First-principles data

Q: What does DFT-LDA give for monolayer NbOBr2 (NbOI2 type) (at +2% strain along the metal-oxygen chain axis with the other axis held, in a form with the cell's two metals shifted opposite ways, on the polar form's lattice) (remark: not checked against measurements)?
A: The ΔE relative to the polar phase is 8.09 meV per 8-atom cell.

Q: What does r²SCAN+rVV10 give for single-layer NbOI2-type NbOFCl with F up and Cl down (lowest of a structure search in a 1×2 supercell, clamped to the polar lattice, symmetry P1) (remark: not checked against measurements; only roughly relaxed, and may have returned to the polar or another known form)?
A: The ΔE relative to the polar phase is -1 meV per 8-atom cell, the magnitude of ΔV across it is 0.98 V and the out-of-plane distance Δz between the two surface atomic planes is 3.51 Å.